Task: estimate the a collision-limit estimate on ωB97M-V//PBE0-D3(BJ) result for the gas-phase reaction SiCl3 → SiCl2 + Cl (remark: not checked against measurements).
Answer: log10 of an upper bound on the high-pressure rate constant in s⁻¹ (200 °C) -12.8, log10 of an upper bound on the high-pressure rate constant in s⁻¹ (300 °C) -7.7 and log10 of an upper bound on the high-pressure rate constant in s⁻¹ (400 °C) -4.1

Q: What does a collision-limit estimate on PBE0-D3(BJ) give for the gas-phase reaction Si(GeH3)(NMe2)3 → Si(NMe2)3 + GeH3 (remark: not checked against measurements)?
A: The log10 of an upper bound on the high-pressure rate constant in s⁻¹ (200 °C) is -14.4, the log10 of an upper bound on the high-pressure rate constant in s⁻¹ (300 °C) is -8.6 and the log10 of an upper bound on the high-pressure rate constant in s⁻¹ (400 °C) is -4.5.

Task: estimate the PBEsol + Boltzmann transport with a constant mean free path result for Mo6InS8 (R-3) (cell and coordinates from the r²SCAN meta-GGA) (remark: not checked against measurements).
Answer: transverse orbital magnetoresistance Δρ/ρ (averaged over three axes, with field times mean free path at 100 T nm) 1.4 %, transverse orbital magnetoresistance Δρ/ρ (averaged over three axes, with field times mean free path at 1000 T nm) 45 %, longitudinal orbital magnetoresistance Δρ/ρ (averaged over three axes, with field times mean free path at 100 T nm) 0.86 % and longitudinal orbital magnetoresistance Δρ/ρ (averaged over three axes, with field times mean free path at 1000 T nm) 18 %

Task: estimate the r2SCAN result for an O atom (neighbours Ga at 1.84 Å (which has 3 O), Zn at 1.84 Å (3 O), In at 2.07 Å (5 O); 2.57 Å from the defect) at an O vacancy holding one H (charge +1; as H on metal; the missing O was bonded to 1 Ga and 3 Zn; nearest metals Ga at 1.7 Å, Zn at 2.0 Å, Zn at 2.3 Å, Zn at 2.6 Å and Ga at 3.8 Å) in InGaZnO4 (amorphous, low density, 4.75 g/cm³) (remark: not checked against measurements; a learned potential made the glass; without the cell's charged background, about 0.2 eV higher per unit of positive charge; with the core hole its sign may differ).
Answer: initial-state O 1s binding-energy shift (relative to its element's mean in the defect-free film) 0.19 eV and initial-state O 1s binding-energy shift (relative to the same atom without the defect) 0.65 eV

Task: estimate the RPBE ΔSCF on r2SCAN+rVV10 geometries result for the (111) surface of TiN with a full oxygen overlayer where the next nitrogen layer would lie and hydrogen on every third oxygen atom (remark: its lab check passed, but had no case like this; an idealized termination; its calibration, in a metal, may not carry over).
Answer: core-level Ti 2p3/2 binding energy (interior line, in the bulk, from the Fermi level, calibrated to one measured line) 454.75 eV

Q: What does HSE06 ΔSCF on r2SCAN+rVV10 geometries give for an O atom (in a molecule with no bond to the surface; bonded to H and C; accepting an H bond from O, donating an H bond to O) of intact adsorbed 2,2,6,6-tetramethyl-3,5-heptanedione (enol) on α-cristobalite SiO2(101) with 4.9 Q³ silanols/nm² (surface coverage 0.61 nm⁻²) (remark: not checked against measurements)?
A: The core-level O 1s binding-energy shift (relative to O bonded to H and C in gaseous Hthd) is 0.75 eV.

Task: estimate the scalar-relativistic PBE0 result for a two-atom system of uncharged Rb and I in free space (lowest state found, E(AB) − E(A) − E(B)) (remark: not checked against measurements).
Answer: interaction energy (2.2 Å apart) 2.018 eV, interaction energy (2.4 Å apart) -0.831 eV and interaction energy (2.6 Å apart) -2.356 eV

Q: What does r2SCAN+rVV10 give for Pr-substituted polar orthorhombic HfO2 with Pr on 6.25% of cation sites and 1.56% of the O sites vacant to compensate it (no applied stress, one SQS realization with cell contents Hf30Pr2O63)?
A: The mean Bader charge of Pr is 2.21 e, the mean Bader charge of Hf is 2.73 e and the mean Bader charge of O is -1.37 e.

Task: estimate the r2SCAN on r2SCAN+rVV10 geometries result for an O atom (in HO2; bonded to O, and to 2 Hf of the surface) of reacted H2O2 (split into HO2 (on Hf) and H (on O)) on bare monoclinic HfO2(-111) (coverage 0.76 per nm²) (remark: other products may be lower; less sure, as electrons probably drifted into a level that the hole pulls down).
Answer: Bader charge of O (with the core hole, counting its charge) -0.34 e and adsorbate's gain of Bader electrons with the core hole (which overstates the charge transfer) 0.41

Q: What does ωB97M-V//ωB97X-D3(BJ) give for loss of PH3 from gas-phase InCl2(PH3)⁺ to form InCl2⁺ (remark: not checked against measurements)?
A: The dissociation energy at 0 K is 1.53 eV.

Q: What does PBE0-D3(BJ)//ωB97X-D3(BJ) give for the Cl-loss channel forming HfH2⁻ in DEA to gaseous HfH2Cl (remark: not checked against measurements)?
A: The thermochemical threshold energy at 0 K is 4.86 eV.

Task: estimate the PBEsol result for the band of the bend of CH bonded to C and Si (the 2nd highest in wavenumber of 3 such; one mode per cell) at the reacting site after the step C2H2(g) → C2H2* (at the two atoms of one dimer (bare Si and bare Si)) on otherwise H-passivated Si(001)-(2×1) surface (cell covering 2.4 square nanometres) (remark: the product may have lower forms).
Answer: harmonic wavenumber 1002 cm-1

Task: estimate the RPBE + defect scattering theory result for interstitial C in AuAl2 (Fm-3m) (remark: not checked against measurements; spin-orbit coupling would change it).
Answer: residual resistivity in the dilute limit 16.7 μΩ cm per at.%

Q: What does B2GP-PLYP-D3(BJ)//ωB97X-D3(BJ) give for the gas-phase dissociative electron attachment e⁻ + CFClI2 → CFClI⁻ + I (remark: not checked against measurements)?
A: The thermochemical threshold energy at 0 K is -0.40 eV.

Task: estimate the r2SCAN+rVV10 result for 1T-PtSe2 (monolayer, free-standing), defect: Se adatom (remark: depends on the cell's size; not checked against measurements).
Answer: binding energy of the free neutral atom to the sheet (positive if bound) 1.97 eV

Q: What does PBEsol on rescaled r2SCAN geometries give for the C-H pair (interstitial C and interstitial H) in Ir (Fm-3m) (108-site supercell) (remark: not checked against measurements)?
A: The binding energy (of the most stable configuration found, positive if they attract) is -0.018 eV.

Q: What does PBEsol ΔSCF on r2SCAN geometries give for an Au dopant on a Zn site in B4 ZnO (charge -1, atom: O with 3 Zn at 1.92 to 2.00 Å and 1 Au at 2.06 Å, 2.1 Å from the defect) (remark: such values missed their lab check)?
A: The core-level O 1s binding-energy shift (relative to the perfect crystal) is -0.41 eV.

Q: What does PBEsol give for Na/Ga co-substituted wurtzite ZnO with cation-site fractions of 8.33% Na and 8.33% Ga (no applied stress, one SQS realization with cell contents Zn40Na4Ga4O48) (remark: not checked against measurements; the gap is narrow, which makes responses unsure)?
A: The longitudinal sound speed along c at open circuit is 6.04 km/s.

Q: What does transition-state theory on r2SCAN+rVV10 (no better than guessing on published processes) give for the initial uptake of HfCl4 after the inhibitor trichloro(propyl)silane (100 Pa; a layer with a one-molecule gap in each cell wherever it stays) on bare W(110) versus amorphous Si3N4 with surface densities of 4.3 nm⁻² NH2 and 4.3 nm⁻² NH (precursor gas at 10 Pa) (remark: this method missed its lab check on sticking probabilities; first steps on ideal surfaces, not a film's selectivity; one patch of a glass that a learned potential made; the slab has a lower form; this approach missed its lab check on selectivity; uptake on W(110) is rough)?
A: The log10 of the uptake rate on W(110) over that on Si3N4 (150 °C) is 17.6 and the log10 of the uptake rate on W(110) over that on Si3N4 (250 °C) is 15.4.

Task: estimate the RPBE//rev-vdW-DF2 result for the dissociation of adsorbed AlHI into adsorbed AlI and H on the Al/Co-terminated CoAl(110) surface (remark: this method puts whole depositions too far uphill).
Answer: reaction energy (each species adsorbed separately) -0.16 eV

Task: estimate the harmonic transition-state theory on rev-vdW-DF2 result for the reaction SiCl4* → SiCl3* + Cl* on Si-terminated tetragonal MoSi2(112) precovered with 3.2 CH per nm² (1.24 nm² of surface per periodic cell) (remark: this method missed its lab check on clean surfaces' barriers; the saddle is mainly another motion than the bond's breaking).
Answer: log10 of the forward rate constant in s⁻¹ (200 °C) 8.5, log10 of the forward rate constant in s⁻¹ (300 °C) 9.2, log10 of the forward rate constant in s⁻¹ (400 °C) 9.6, log10 of the backward rate constant in s⁻¹ (300 °C, per site at unit coverages) -6.9 and log10 of the reaction probability per collision from the gas (300 °C, if the layer doesn't block it) -2.8

Task: estimate the ωB97M-V/C-PCM//B3LYP-D4 result for the aqueous cleavage of the Si-O bond of SiF3-OSi(OH)3 (a cluster model of SiO2) by water (3 further explicit waters, in pure water, associative path) (remark: this method missed its lab check).
Answer: Gibbs energy of the reactant complex relative to the separated reactants (25 °C) 7.7 kJ/mol, Gibbs energy of the first transition state relative to the separated reactants (Si-O forms, 25 °C) 22.1 kJ/mol, Gibbs energy of the first intermediate relative to the separated reactants (adduct, 25 °C) 11.2 kJ/mol, Gibbs energy of the second intermediate relative to the separated reactants (adduct, 25 °C) 19.9 kJ/mol, Gibbs energy of the third transition state relative to the separated reactants (H transfer, 25 °C) 38.0 kJ/mol and Gibbs energy of the third intermediate relative to the separated reactants (adduct, 25 °C) 30.2 kJ/mol

Q: What does rev-vdW-DF2 give for the reaction Pt(cod)* → Pt* + cod* on Si-terminated PtSi(011) (axes b < a < c) (cod: 1,5-cyclooctadiene) (remark: this method missed its lab check; the saddle has no imaginary mode on a rigid slab)?
A: The activation barrier from the adsorbed reactant is 1.73 eV.

Task: estimate the PBEsol + Boltzmann transport with a constant relaxation time result for hcp Hf (cell and coordinates from the r²SCAN meta-GGA) (remark: the same calculation in r2SCAN missed its lab check on Hall coefficients for a constant mean free path).
Answer: ordinary weak-field Hall coefficient at 295 K (negative if electron-like) (field along a) -2.35 ×10⁻¹⁰ m³/C, ordinary weak-field Hall coefficient at 295 K (negative if electron-like) (field along c) 1.03 ×10⁻¹⁰ m³/C and ordinary weak-field Hall coefficient at 295 K (negative if electron-like) (averaged over directions) -1.22 ×10⁻¹⁰ m³/C

Q: What does rev-vdW-DF2 give for Rh5B4 (P63/mmc) (remark: not checked against measurements; has imaginary modes)?
A: The energy of formation is -0.36 eV per atom.

Task: estimate the PBE0-D3(BJ)//ωB97X-D3(BJ) result for the gas-phase EI fragmentation TaHCl4 + e⁻ → [TaHCl3]⁺ + Cl + 2e⁻ (remark: not checked against measurements).
Answer: thermochemical threshold energy at 0 K 11.35 eV

Q: What does rev-vdW-DF2//r2SCAN+rVV10 give for the reaction O-H* + AlMe3 → O-AlMe2* + CH4 (AlMe3 = trimethylaluminium) at a full inhibitor layer of (dimethylamino)trimethylsilane (bound by SiMe3(NMe2) + H* → SiC3H9* + C2H7N; 2.7 per nm²) on amorphous Al2O3 with 7.2 OH per nm² (1.11 nm² cell) (remark: not checked against measurements; one patch of a glass that a learned potential made; the slab has a lower form)?
A: The transition-state energy (relative to the separated reactants) is -0.15 eV, the activation barrier (from the adsorbed state) is 0.50 eV, the shift of the transition-state energy by the inhibitor (inhibited less uninhibited surface, each at its best site) is 1.16 eV, the reaction energy (from the separated reactants to the adsorbed products) is -2.20 eV and the reaction energy (from the separated reactants to the separated products) is -2.06 eV.

Task: estimate the scalar-relativistic r2SCAN result for a two-atom system of uncharged Sn and Re in free space (lowest state found, E(AB) − E(A) − E(B)) (remark: not checked against measurements).
Answer: interaction energy (0.4 Å apart) 8239.1 eV, interaction energy (0.45 Å apart) 5694.7 eV, interaction energy (0.5 Å apart) 4061.7 eV, interaction energy (0.6 Å apart) 2218.7 eV, interaction energy (0.7 Å apart) 1270.2 eV and interaction energy (0.8 Å apart) 746.0 eV

Task: estimate the HISS + one-dimensional multiphonon theory with HSE06 coupling result for a B vacancy in cubic BAs (F-43m) (total magnetization (μB): 1 for q = -2, 0 for q = -3) (remark: such values missed their lab check badly, and real capture can be far faster).
Answer: direct multiphonon capture cross-section at 300 K (electron capture at charge -2) 1.4e-20 cm²

Q: What does r2SCAN ΔSCF give for a pair made of a C dopant on a N site and a N vacancy in c-BN (charge +2, atom: N with 4 B at 1.47 to 1.64 Å, 2.5 Å from the defect) (remark: such values missed their lab check)?
A: The core-level N 1s binding-energy shift (relative to the perfect crystal) is 1.68 eV, the initial-state part of the N 1s shift (relative to the perfect crystal) is 1.76 eV and the final-state (screening) part of the N 1s shift (relative to the perfect crystal) is -0.08 eV.

Q: What does PBE0-D3(BJ)//ωB97X-D3(BJ) give for the gas-phase dissociative ionization e⁻ + Ta(NtBu)(NEt2)2 → Ta(NtBu)(NEt2) + NEt2⁺ (rearranged) + 2 e⁻ (remark: not checked against measurements)?
A: The thermochemical threshold energy at 0 K is 9.10 eV.

Task: estimate the CCSD(T)//ωB97X-D3(BJ) result for the gas-phase dissociative electron attachment e⁻ + SiMe2(OMe) → SiMe(OMe)⁻ + CH3 (remark: not checked against measurements).
Answer: thermochemical threshold energy at 0 K 2.05 eV